First-principles data

According to the bands' velocities (r²SCAN, with PBEsol's spin-orbit correction), the hafnium tantalum aluminum carbide HfTa2AlC2 [P6_3/mmc] has an intraband plasma energy at the r2SCAN level of 3.62 eV.

At the the bands' velocities (r²SCAN, with PBEsol's spin-orbit correction) level, the actinium copper silicide Ac3Cu2Si4 [C2/m] shows an intraband plasma energy at the r2SCAN level of 2.69 eV.

According to r²SCAN, intermetallic Sc2RuIr [Fm-3m] has an intraband plasma energy at the r2SCAN level of 6.80 eV, a 300 K resistivity of 8-nm-wide square nanowires calculated with the r²SCAN functional of 10.6 μΩ-cm, a phonon-limited resistivity at 77 K from the Ziman formula (r2SCAN) of 0.47 μΩ-cm, a Drude relaxation time at 300 K (r2SCAN) of 29.9 fs, a temperature coefficient of the phonon-limited resistivity at 300 K of 0.375 % per K and a r2SCAN electrical resistivity anisotropy ratio (max/min) of 1.00.

At the r²SCAN level, Ti4SiN2 [Cmcm] shows an intraband plasma energy at the r2SCAN level of 3.04 eV, a 300 K resistivity of 8-nm-wide square nanowires calculated with the r²SCAN functional of 37.1 μΩ-cm, a Ziman resistivity ρe-ph at T = 77 K of 3.74 μΩ-cm, a Drude relaxation time at 300 K (r2SCAN) of 11.2 fs, a temperature coefficient of resistivity (TCR) due to electron-phonon scattering at 300 K, calculated with r2SCAN of 0.433 % per K and a r2SCAN electrical resistivity anisotropy ratio (max/min) of 3.40.

According to r²SCAN, La3PbC [Pm-3m] has an intraband plasma energy at the r2SCAN level of 2.95 eV, a 300 K resistivity of 8-nm-wide square nanowires calculated with the r²SCAN functional of 121.1 μΩ-cm, a Ziman resistivity ρe-ph at T = 77 K of 17.80 μΩ-cm, a Drude relaxation time at 300 K (r2SCAN) of 5.7 fs, a temperature coefficient of resistivity (TCR) due to electron-phonon scattering at 300 K, calculated with r2SCAN of 0.362 % per K and a r2SCAN electrical resistivity anisotropy ratio (max/min) of 1.00.

At the r²SCAN level, the scandium selenide Sc3Se4 [Cmmm] shows an intraband plasma energy at the r2SCAN level of 3.40 eV, a 300 K resistivity of 8-nm-wide square nanowires calculated with the r²SCAN functional of 47.9 μΩ-cm, a phonon-limited resistivity at 77 K from the Ziman formula (r2SCAN) of 3.48 μΩ-cm, a Drude relaxation time at 300 K (r2SCAN) of 15.2 fs, a temperature coefficient of resistivity (TCR) due to electron-phonon scattering at 300 K, calculated with r2SCAN of 0.374 % per K and a r2SCAN electrical resistivity anisotropy ratio (max/min) of 1.09.

According to r²SCAN, Ti4BN2 [Cmcm] has an intraband plasma energy at the r2SCAN level of 2.88 eV, a 300 K resistivity of 8-nm-wide square nanowires calculated with the r²SCAN functional of 42.9 μΩ-cm, a phonon-limited resistivity at 77 K from the Ziman formula (r2SCAN) of 2.58 μΩ-cm, a Drude relaxation time at 300 K (r2SCAN) of 15.0 fs, a temperature coefficient of resistivity (TCR) due to electron-phonon scattering at 300 K, calculated with r2SCAN of 0.459 % per K and a r2SCAN electrical resistivity anisotropy ratio (max/min) of 1.80.

According to the bands' velocities (r²SCAN, with PBEsol's spin-orbit correction), the nickel gold germanide NiAuGe2 [P-3m1] has an intraband plasma energy at the r2SCAN level of 6.13 eV.

According to r²SCAN, the hafnium zirconium nitride HfZr5N5 [C2/m] has an intraband plasma energy at the r2SCAN level of 4.22 eV, a 300 K resistivity of 8-nm-wide square nanowires calculated with the r²SCAN functional of 48.5 μΩ-cm, a phonon-limited resistivity at 77 K from the Ziman formula (r2SCAN) of 3.76 μΩ-cm, a Drude relaxation time at 300 K (r2SCAN) of 7.0 fs, a temperature coefficient of the phonon-limited resistivity at 300 K of 0.430 % per K and a r2SCAN electrical resistivity anisotropy ratio (max/min) of 1.88.

According to r²SCAN, the erbium nickel silicide ErNi2Si2 [I4/mmm] has an intraband plasma energy at the r2SCAN level of 5.16 eV, a 300 K resistivity of 8-nm-wide square nanowires calculated with the r²SCAN functional of 19.1 μΩ-cm, a phonon-limited resistivity at 77 K from the Ziman formula (r2SCAN) of 2.36 μΩ-cm, a Drude relaxation time at 300 K (r2SCAN) of 11.0 fs, a temperature coefficient of resistivity (TCR) due to electron-phonon scattering at 300 K, calculated with r2SCAN of 0.379 % per K and a ratio of the largest to the smallest principal resistivity of 1.77.

According to r²SCAN, Hf5ZrC4 [C2/m] has an intraband plasma energy at the r2SCAN level of 2.73 eV, a 300 K resistivity of 8-nm-wide square nanowires calculated with the r²SCAN functional of 60.5 μΩ-cm, a phonon-limited resistivity at 77 K from the Ziman formula (r2SCAN) of 11.77 μΩ-cm, a Drude relaxation time at 300 K (r2SCAN) of 7.7 fs, a temperature coefficient of resistivity (TCR) due to electron-phonon scattering at 300 K, calculated with r2SCAN of 0.418 % per K and a r2SCAN electrical resistivity anisotropy ratio (max/min) of 3.70.

At the r²SCAN level, Ti3SnN [Cmcm] shows an intraband plasma energy at the r2SCAN level of 2.90 eV, a 300 K resistivity of 8-nm-wide square nanowires calculated with the r²SCAN functional of 32.7 μΩ-cm, a phonon-limited resistivity at 77 K from the Ziman formula (r2SCAN) of 5.72 μΩ-cm, a Drude relaxation time at 300 K (r2SCAN) of 11.2 fs, a temperature coefficient of resistivity (TCR) due to electron-phonon scattering at 300 K, calculated with r2SCAN of 0.399 % per K and a ratio of the largest to the smallest principal resistivity of 5.48.

At the the bands' velocities (r²SCAN, with PBEsol's spin-orbit correction) level, the zirconium copper antimonide Zr5CuSb3 [P6_3/mcm] shows an intraband plasma energy at the r2SCAN level of 2.87 eV.

According to r²SCAN, La6TbSe8 [Fm-3m] has an intraband plasma energy at the r2SCAN level of 3.45 eV, a 300 K resistivity of 8-nm-wide square nanowires calculated with the r²SCAN functional of 48.6 μΩ-cm, a Ziman resistivity ρe-ph at T = 77 K of 6.79 μΩ-cm, a Drude relaxation time at 300 K (r2SCAN) of 11.7 fs, a temperature coefficient of resistivity (TCR) due to electron-phonon scattering at 300 K, calculated with r2SCAN of 0.348 % per K and a r2SCAN electrical resistivity anisotropy ratio (max/min) of 1.00.

According to r²SCAN, HfPd5 [Cmmm] has an intraband plasma energy at the r2SCAN level of 4.29 eV, a 300 K resistivity of 8-nm-wide square nanowires calculated with the r²SCAN functional of 27.7 μΩ-cm, a Ziman resistivity ρe-ph at T = 77 K of 1.08 μΩ-cm, a Drude relaxation time at 300 K (r2SCAN) of 41.5 fs, a temperature coefficient of resistivity (TCR) due to electron-phonon scattering at 300 K, calculated with r2SCAN of 0.356 % per K and a r2SCAN electrical resistivity anisotropy ratio (max/min) of 1.48.

At the r²SCAN level, the zirconium ruthenium carbide ZrRu3C [Pm-3m] shows an intraband plasma energy at the r2SCAN level of 4.18 eV, a 300 K resistivity of 8-nm-wide square nanowires calculated with the r²SCAN functional of 36.9 μΩ-cm, a Ziman resistivity ρe-ph at T = 77 K of 1.35 μΩ-cm, a Drude relaxation time at 300 K (r2SCAN) of 24.2 fs, a temperature coefficient of resistivity (TCR) due to electron-phonon scattering at 300 K, calculated with r2SCAN of 0.380 % per K and a r2SCAN electrical resistivity anisotropy ratio (max/min) of 1.00.

At the r²SCAN level, ordered Hf0.25Ti0.75N [Cmmm] shows an intraband plasma energy at the r2SCAN level of 6.96 eV, a 300 K resistivity of 8-nm-wide square nanowires calculated with the r²SCAN functional of 27.2 μΩ-cm, a phonon-limited resistivity at 77 K from the Ziman formula (r2SCAN) of 2.24 μΩ-cm, a Drude relaxation time at 300 K (r2SCAN) of 4.4 fs, a temperature coefficient of resistivity (TCR) due to electron-phonon scattering at 300 K, calculated with r2SCAN of 0.417 % per K and a r2SCAN electrical resistivity anisotropy ratio (max/min) of 1.11.

According to r²SCAN, famatinite-type Cu3AsSe4 has an intraband plasma energy at the r2SCAN level of 1.87 eV, a 300 K resistivity of 8-nm-wide square nanowires calculated with the r²SCAN functional of 126.0 μΩ-cm, a phonon-limited resistivity at 77 K from the Ziman formula (r2SCAN) of 13.03 μΩ-cm, a Drude relaxation time at 300 K (r2SCAN) of 20.0 fs, a temperature coefficient of resistivity (TCR) due to electron-phonon scattering at 300 K, calculated with r2SCAN of 0.352 % per K and a r2SCAN electrical resistivity anisotropy ratio (max/min) of 1.23.

According to r²SCAN, AcIr2Ge2 [P4/nmm] has an intraband plasma energy at the r2SCAN level of 3.81 eV, a 300 K resistivity of 8-nm-wide square nanowires calculated with the r²SCAN functional of 48.8 μΩ-cm, a phonon-limited resistivity at 77 K from the Ziman formula (r2SCAN) of 9.97 μΩ-cm, a Drude relaxation time at 300 K (r2SCAN) of 6.7 fs, a temperature coefficient of resistivity (TCR) due to electron-phonon scattering at 300 K, calculated with r2SCAN of 0.349 % per K and a r2SCAN electrical resistivity anisotropy ratio (max/min) of 4.58.

At the r²SCAN level, intermetallic DyZrSn [P4/nmm] shows an intraband plasma energy at the r2SCAN level of 2.70 eV, a 300 K resistivity of 8-nm-wide square nanowires calculated with the r²SCAN functional of 58.4 μΩ-cm, a phonon-limited resistivity at 77 K from the Ziman formula (r2SCAN) of 10.08 μΩ-cm, a Drude relaxation time at 300 K (r2SCAN) of 12.1 fs, a temperature coefficient of the phonon-limited resistivity at 300 K of 0.352 % per K and a r2SCAN electrical resistivity anisotropy ratio (max/min) of 3.65.

According to r²SCAN, the erbium rhodium germanide Er4Rh7Ge6 [Im-3m] has an intraband plasma energy at the r2SCAN level of 2.89 eV, a 300 K resistivity of 8-nm-wide square nanowires calculated with the r²SCAN functional of 71.5 μΩ-cm, a phonon-limited resistivity at 77 K from the Ziman formula (r2SCAN) of 7.63 μΩ-cm, a Drude relaxation time at 300 K (r2SCAN) of 12.1 fs, a temperature coefficient of resistivity (TCR) due to electron-phonon scattering at 300 K, calculated with r2SCAN of 0.361 % per K and a r2SCAN electrical resistivity anisotropy ratio (max/min) of 1.00.

According to r²SCAN, HfZrCN [R3m] has an intraband plasma energy at the r2SCAN level of 6.68 eV, a 300 K resistivity of 8-nm-wide square nanowires calculated with the r²SCAN functional of 25.8 μΩ-cm, a phonon-limited resistivity at 77 K from the Ziman formula (r2SCAN) of 0.93 μΩ-cm, a Drude relaxation time at 300 K (r2SCAN) of 9.2 fs, a temperature coefficient of resistivity (TCR) due to electron-phonon scattering at 300 K, calculated with r2SCAN of 0.468 % per K and a ratio of the largest to the smallest principal resistivity of 1.07.

At the r²SCAN level, the zirconium rhenium silicide ZrReSi [P-62m] shows an intraband plasma energy at the r2SCAN level of 2.27 eV, a 300 K resistivity of 8-nm-wide square nanowires calculated with the r²SCAN functional of 37.9 μΩ-cm, a phonon-limited resistivity at 77 K from the Ziman formula (r2SCAN) of 5.03 μΩ-cm, a Drude relaxation time at 300 K of 20.14 fs, a temperature coefficient of resistivity (TCR) due to electron-phonon scattering at 300 K, calculated with r2SCAN of 0.394 % per K and a r2SCAN electrical resistivity anisotropy ratio (max/min) of 2.88.

According to r²SCAN, ZrNb2C3 [Immm] has an intraband plasma energy at the r2SCAN level of 6.11 eV, a 300 K resistivity of 8-nm-wide square nanowires calculated with the r²SCAN functional of 31.9 μΩ-cm, a phonon-limited resistivity at 77 K from the Ziman formula (r2SCAN) of 2.79 μΩ-cm, a Drude relaxation time at 300 K (r2SCAN) of 5.3 fs, a temperature coefficient of the phonon-limited resistivity at 300 K of 0.424 % per K and a r2SCAN electrical resistivity anisotropy ratio (max/min) of 1.21.